Calculated properties

Formula  System  Method  Remark  Alloy formation energy referenced to the corresponding NbS2 and NbSe2 sheets [meV atom⁻¹]
Nb4Se5S3  freestanding sheet  PBEsol  doubtful: the cell and its end members may not have kept one structure  -6.555
Nb2Se3S  sheet  SevenNet-0 (machine-learned potential)  doubtful: the cell and its end members may not have kept one structure  -3.617